Task: estimate the PBEsol result for CaSnS2 (space group P4/mmm).
Answer: lowest zone-center optical phonon frequency (negative if imaginary) 66.77 cm⁻¹

Task: estimate the rVV10 result for NbSe2Br2 (space group C2/m).
Answer: lowest zone-center optical phonon frequency (negative if imaginary) 55.96 cm⁻¹

Task: estimate the r²SCAN result for Cs2Cd2SSe2 (space group C2/m) (+2% biaxial strain in the (100) plane).
Answer: lowest zone-center optical phonon frequency (negative if imaginary) 29.59 cm⁻¹

Task: estimate the WC result for ordered Ba0.5Sr0.5Se0.5Te0.5 (space group R3m).
Answer: lowest zone-center optical phonon frequency (negative if imaginary) 83.70 cm⁻¹